DFT results

r2SCAN gives CdAg$_3$Na$_3$Cl$_8$ (R$\bar{3}$m) a minimum Cd–Cl interatomic distance of 2.65 angstrom, a minimum Ag–Cl interatomic distance of 2.78 angstrom and a minimum Na–Cl interatomic distance of 2.79 angstrom.

r²SCAN+rVV10 predicts that NpAg$_3$Cl$_8$ (R$\bar{3}$m) has a minimum Ag–Cl interatomic distance of 2.53 angstrom and a minimum Np–Cl interatomic distance of 2.61 angstrom.

r²SCAN+U+rVV10 predicts that VBiTlCl$_6$ (P$\bar{3}$1c) has a minimum V–Cl interatomic distance of 2.51 angstrom, a minimum Bi–Cl interatomic distance of 2.72 angstrom and a minimum Tl–Cl interatomic distance of 3.15 angstrom.

r2SCAN gives Y$_8$As$_3$Se$_5$ (R$\bar{3}$m) a minimum Y–As interatomic distance of 2.84 angstrom and a minimum Y–Se interatomic distance of 2.90 angstrom.

r2SCAN gives Pt$_2$TaSc (Amm2) a minimum Ta–Pt interatomic distance of 2.67 angstrom and a minimum Sc–Pt interatomic distance of 2.72 angstrom.

r²SCAN+U gives CeI2Br (No. 11) a minimum Ce–Br interatomic distance of 3.06 angstrom and a minimum Ce–I interatomic distance of 3.27 angstrom.

r²SCAN+rVV10 predicts that C$_{15}$H$_{14}$O$_6$ (P2$_1$) has a minimum C–H interatomic distance of 1.08 angstrom, a minimum C–O interatomic distance of 1.21 angstrom and a distance between nearest carbon atoms of 1.33 angstrom.

r2SCAN predicts that ScRuH (Pmma) has a minimum Ru–H interatomic distance of 1.74 angstrom and a minimum Sc–H interatomic distance of 2.34 angstrom.

r²SCAN+rVV10 predicts that NbK$_6$As$_3$O (P2$_1$3) has a minimum Nb–O interatomic distance of 1.82 angstrom, a minimum Nb–As interatomic distance of 2.51 angstrom, a minimum K–O interatomic distance of 2.69 angstrom, a minimum K–As interatomic distance of 3.17 angstrom and a distance between nearest potassium atoms of 3.29 angstrom.

r2SCAN predicts that SnAgLiCl$_6$ (P$\bar{3}$1c) has a minimum Sn–Cl interatomic distance of 2.46 angstrom, a minimum Li–Cl interatomic distance of 2.55 angstrom and a minimum Ag–Cl interatomic distance of 2.76 angstrom.

r2SCAN predicts that SnIn$_4$Mg$_{15}$ (P4/mmm) has a minimum Mg–In interatomic distance of 3.15 angstrom, a distance between nearest magnesium atoms of 3.15 angstrom and a minimum Mg–Sn interatomic distance of 3.15 angstrom.

r²SCAN+rVV10 predicts that Sn$_2$MnSe$_3$ (Pnma) has a minimum Mn–Se interatomic distance of 2.50 angstrom and a minimum Sn–Se interatomic distance of 2.79 angstrom.

r2SCAN predicts that CuRh$_3$La$_6$ (P2$_1$/m) has a minimum La–Rh interatomic distance of 2.80 angstrom and a minimum La–Cu interatomic distance of 3.11 angstrom.

r2SCAN gives Au$_2$Pd$_7$La$_3$ (R$\bar{3}$m) a distance between nearest palladium atoms of 2.73 angstrom, a minimum Pd–Au interatomic distance of 2.79 angstrom, a minimum La–Pd interatomic distance of 3.11 angstrom and a minimum La–Au interatomic distance of 3.18 angstrom.

r²SCAN+U gives Bi5MnFe4O15 (P1) a minimum Mn–O interatomic distance of 1.91 angstrom, a minimum Fe–O interatomic distance of 1.93 angstrom and a minimum Bi–O interatomic distance of 2.22 angstrom.

r2SCAN predicts that NaEuMnH6 (F-43m) has a minimum Mn–H interatomic distance of 1.64 angstrom, a minimum Eu–H interatomic distance of 2.56 angstrom and a minimum Na–H interatomic distance of 2.56 angstrom.